Crystal & Space group & Method & Result \\
\hline
AuAsTe & Pca21 & optB88-vdW & calculated density 8.30 g/cm³ \\
ZnCo3Fe8O16 & P-4m2 & r2SCAN+U & calculated density 5.20 g/cm³; formation energy with respect to competing phases 11 meV atom⁻¹ \\
SrAlBO4 & I-4 & DFT (r2SCAN) & calculated density 3.68 g/cm³; cohesive energy of the solid 6.26 eV/atom \\
Fe3Co5Si6 & P-1 & DFT (r2SCAN) & calculated density 7.11 g/cm³; cohesive energy of the solid 5.04 eV/atom; D(E_F) 0.199 per eV per atom \\
Na3TaS4 & I-43m & r2SCAN+rVV10 & calculated density 3.52 g/cm³; formation energy with respect to competing phases 32 meV atom⁻¹; cohesive energy of the solid 4.31 eV/atom \\
WOCl3 & C2 & r2SCAN+U+rVV10 & calculated density 4.01 g/cm³ \\
CsAuAs & Cmce & DFT (r2SCAN) & calculated density 6.01 g/cm³; formation energy with respect to competing phases 68 meV atom⁻¹; cohesive energy of the solid 2.86 eV/atom \\
LaPtSi & I41md & DFT (r2SCAN) & calculated density 9.02 g/cm³; formation energy with respect to competing phases -79 meV atom⁻¹; cohesive energy of the solid 6.01 eV/atom; D(E_F) 0.63 per eV per atom \\
LiRuF6 & R-3 & DFT (PBE) & calculated density 3.22 g/cm³; formation energy with respect to competing phases -92 meV atom⁻¹; cohesive energy of the solid 4.03 eV/atom \\
Ba2InTaO6 & P4/mmm & DFT (r2SCAN) & calculated density 7.67 g/cm³; cohesive energy of the solid 6.06 eV/atom \\
AgMnO2 & C2/m & DFT (r2SCAN) & calculated density 6.48 g/cm³; formation energy with respect to competing phases 81 meV atom⁻¹; cohesive energy of the solid 4.37 eV/atom \\
Ca2Ti3O8 & C2/m & DFT (r2SCAN) & calculated density 3.65 g/cm³; formation energy with respect to competing phases 9 meV atom⁻¹; cohesive energy of the solid 6.56 eV/atom \\
TlPbLaSe6 & I422 & DFT (r2SCAN) & calculated density 6.82 g/cm³; formation energy with respect to competing phases 68 meV atom⁻¹; cohesive energy of the solid 3.51 eV/atom \\
RbTlBr3 & P21/c & r2SCAN+rVV10 & calculated density 4.88 g/cm³; formation energy with respect to competing phases 12 meV atom⁻¹; cohesive energy of the solid 2.77 eV/atom \\
La2ScGe2 & P4/mbm & DFT (r2SCAN) & calculated density 5.92 g/cm³; formation energy with respect to competing phases 61 meV atom⁻¹; cohesive energy of the solid 4.81 eV/atom; D(E_F) 0.53 per eV per atom \\
W2IrB6 & Cmcm & DFT (PBE) & calculated density 12.20 g/cm³; formation energy with respect to competing phases -15 meV atom⁻¹; cohesive energy of the solid 7.18 eV/atom; D(E_F) 0.18 per eV per atom \\
Ni(NH3)2I2 & Imm2 & r2SCAN+rVV10 & calculated density 3.31 g/cm³; formation energy with respect to competing phases 47 meV atom⁻¹; cohesive energy of the solid 3.27 eV/atom \\
LiSiBO4 & C2221 & DFT (r2SCAN) & calculated density 2.76 g/cm³; formation energy with respect to competing phases -6 meV atom⁻¹; cohesive energy of the solid 6.17 eV/atom \\
L12 HfIr3 & - & DFT (r2SCAN) & calculated density 20.47 g/cm³; cohesive energy of the solid 7.78 eV/atom; D(E_F) 0.66 per eV per atom \\
TlCrCl3 & Cc & r2SCAN+U+rVV10 & calculated density 4.87 g/cm³; formation energy with respect to competing phases -11 meV atom⁻¹ \\
norbergite-type Fe3BO6 & - & r2SCAN+U & calculated density 4.74 g/cm³; formation energy with respect to competing phases 2 meV atom⁻¹ \\
LaCr2Ge2 & I4/mmm & DFT (PBE) & calculated density 6.72 g/cm³; formation energy with respect to competing phases 73 meV atom⁻¹; cohesive energy of the solid 4.36 eV/atom; D(E_F) 0.54 per eV per atom \\
Lu2CuBeO5 & P4/nmm & DFT (PBE) & calculated density 7.84 g/cm³; formation energy with respect to competing phases 232 meV atom⁻¹; cohesive energy of the solid 5.93 eV/atom \\
RbPdAuCl4 & C2/m & DFT (r2SCAN) & calculated density 4.08 g/cm³; formation energy with respect to competing phases 44 meV atom⁻¹; cohesive energy of the solid 2.94 eV/atom \\